Simulation summary

Within r2SCAN+rVV10, neutral V_Se in LiCr₂TiSe₆ (P3̄m1) (Wyckoff 2d, x = 1/3, y = 2/3, z = 0.1, selenium-rich growth) is found to have a formation energy of 1.66 eV.
Neutral V_Se in Chevrel-phase LaMo₆Se₈ (Se-rich chemical potential, lattice site 6c, frac. coords. [0, 0, 0.24]) was studied in r2SCAN meta-GGA, where its formation energy equals 2.88 eV.
Within r2SCAN meta-GGA, neutral V_Ca in CaMg₃(CO₃)₄ (R32) (Ca-rich) is found to have a formation energy of 10.65 eV.
A neutral B vacancy in SrAlO(BO3) (Pccn) (B-rich) was studied in r2SCAN meta-GGA, where its formation energy equals 8.83 eV.
Neutral V_Ba in BaPtAs (P2₁3) (Ba-rich) was studied in r2SCAN+rVV10, where its formation energy equals 3.40 eV.
Within r2SCAN meta-GGA, neutral V_Sr in Sr₂BN₂Cl (Pnma) (Sr-rich chemical potential, lattice site 4c, frac. coords. [0.17, 0.25, 0.56]) is found to have a formation energy of 6.78 eV.
Within r2SCAN+U, neutral Vac_Ba in Ba₂VO₄ (P2₁/c) (Wyckoff 4e, x = 0.32, y = 0.66, z = 0.58, barium-rich growth conditions) is found to have a formation energy of 2.47 eV.
Within r2SCAN meta-GGA, a neutral Ga vacancy in Fe4GaAl3 (Pmmm) (Ga-rich) is found to have a formation energy of 1.83 eV.
Within r2SCAN meta-GGA, neutral V_Au in NbAu₂ (P6/mmm) (Au-rich) is found to have a formation energy of 1.21 eV.
Within r2SCAN+U, neutral V_P in Cr₂(PO₄)(P₂O₇) (C2/c) (Wyckoff 4e, x = 0, y = 0.04, z = 0.25, phosphorus-rich growth conditions) is found to have a formation energy of 10.00 eV.
Neutral V_Si in Nb₃Si₂ (P4/mbm) (Si-rich) was studied in r2SCAN meta-GGA, where its formation energy equals 2.26 eV.
Neutral V_La in lanthanum yttriate (Ibca) (8d site (0.25, 0.22, 0), La-rich conditions) was studied in r2SCAN meta-GGA, where its formation energy equals 12.84 eV.
Within r2SCAN meta-GGA, neutral V_Ca in Ba₂CaC₆O₆N₆ (R3̄) (Ca-rich) is found to have a formation energy of 10.81 eV.
Within r2SCAN meta-GGA, a neutral Ga vacancy in Nb2GaC MAX phase (P63/mmc) (Ga-rich) is found to have a formation energy of 2.52 eV.
Neutral V_N in LiTCB (P4̄3m) (N-rich) was studied in r2SCAN meta-GGA, where its formation energy equals 5.77 eV.
Within r2SCAN meta-GGA, neutral V_Sc in B-type scandium sesquioxide (C2/m) (4i site at (0.14, 0, 0.49), Sc-rich conditions) is found to have a formation energy of 12.77 eV.